Computed values

Q: What does rev-vdW-DF2 give for solid Nb4F20 (molecular crystal, space group C2/m, 1 formula unit per primitive cell) (remark: this method missed its lab check on differences between like compounds; melting and decomposition are ignored; this functional's sublimation energies depend on the pseudopotentials)?
A: The log10 of the vapor pressure in Pa (-25 °C) is -1.8, the log10 of the vapor pressure in Pa (25 °C) is 1.5, the log10 of the vapor pressure in Pa (75 °C) is 4.1 and the sublimation temperature at a vapor pressure of 1 Torr is 310 K.

Task: estimate the PBE0-D4//rev-vdW-DF2 result for the solid phase of Ti(C5H5)2Cl2 (hypothetical molecular crystal isostructural with its zirconium counterpart, space group P-1, 4 formula units per primitive cell) (remark: the same calculation in rev-vdW-DF2 missed its lab check on differences between like compounds; melting and decomposition are ignored; this method overstates metal-organics' vapor pressures, on average over tenfold).
Answer: log10 of the vapor pressure in Pa (25 °C) -2.3, log10 of the vapor pressure in Pa (125 °C) 2.1, log10 of the vapor pressure in Pa (175 °C) 3.6, log10 of the vapor pressure in Pa (225 °C) 4.8 and sublimation temperature at a vapor pressure of 1 Torr 397 K